Calculated properties

Ti2Pd8Sb (C2/m)
functional: r2SCAN
real dielectric function ε_1(633 nm): 2.7
imaginary part of the dielectric function at 633 nm: 25

Sr3Ni2Sn4 (C2/m)
functional: r2SCAN
real dielectric function ε_1(633 nm): 1.9
imaginary part of the dielectric function at 633 nm: 13

YMgB (Cmcm)
functional: r2SCAN
real dielectric function ε_1(633 nm): -8.7
imaginary part of the dielectric function at 633 nm: 17

Ta4ZnAlC2 (P-6m2)
functional: r2SCAN
real dielectric function ε_1(633 nm): -1.6
imaginary part of the dielectric function at 633 nm: 16

Sc2PSe (R-3m)
functional: r2SCAN
real dielectric function ε_1(633 nm): 5.3
imaginary part of the dielectric function at 633 nm: 5.4

IrPt2Sn4 (R-3m)
functional: r2SCAN
real dielectric function ε_1(633 nm): -0.43
imaginary part of the dielectric function at 633 nm: 14

Th7Pb (Fm-3m)
functional: r2SCAN
real dielectric function ε_1(633 nm): -20
imaginary part of the dielectric function at 633 nm: 29

Pd7GaP2 (I4/mmm)
functional: r2SCAN
real dielectric function ε_1(633 nm): -8.4
imaginary part of the dielectric function at 633 nm: 23

Mg5Ta3N8 (R-3m)
functional: r2SCAN
real dielectric function ε_1(633 nm): 5.8
imaginary part of the dielectric function at 633 nm: 0.78

TiSiAs (P4/nmm)
functional: r2SCAN
real dielectric function ε_1(633 nm): 16
imaginary part of the dielectric function at 633 nm: 15

Pt9CuGa2 (P4/mmm)
functional: r2SCAN
real dielectric function ε_1(633 nm): 0.61
imaginary part of the dielectric function at 633 nm: 36

YbMgPd (Pnma)
functional: r2SCAN
real dielectric function ε_1(633 nm): -11
imaginary part of the dielectric function at 633 nm: 15

TmFe2O4 (C2/m)
functional: r2SCAN+U
real dielectric function ε_1(633 nm): 4.1
imaginary part of the dielectric function at 633 nm: 0.69

Hf3NiAu2Zn3 (P-62m)
functional: r2SCAN
real dielectric function ε_1(633 nm): 2.1
imaginary part of the dielectric function at 633 nm: 26

TiPS (Immm)
functional: r2SCAN
real dielectric function ε_1(633 nm): 17
imaginary part of the dielectric function at 633 nm: 13

Y4NiRh (C2/c)
functional: r2SCAN
real dielectric function ε_1(633 nm): -0.36
imaginary part of the dielectric function at 633 nm: 14